Simulation summary

Within r2SCAN meta-GGA, La2NiP2 in I4/mmm, No. 139 (biaxial ε_∥ = +3%, (100) plane) (remark: without LO-TO splitting) is found to have a highest zone-center phonon frequency of 378 cm⁻¹.
GeSi5C2 in Pmm2, No. 25 was studied in DFT-LDA (remark: without LO-TO splitting), where its highest zone-center phonon frequency equals 662 cm⁻¹.